Computed values

- α-quartz SiO2 (P3_221), C_{i} defect, total magnetization (μB): 0 for q = +2, 1 for q = +1: HSE06 (remark: the same atoms are lower as another defect; one charge is never the lowest (negative U); one vibration describes it poorly; such values missed their lab check) Huang Rhys factor (charge +2, from the geometry of charge +1) 64, effective phonon energy (charge +2, along the +2/+1 configuration coordinate) 58 meV, Huang Rhys factor (charge +1, from the geometry of charge +2) 45, effective phonon energy (charge +1, along the +2/+1 configuration coordinate) 50 meV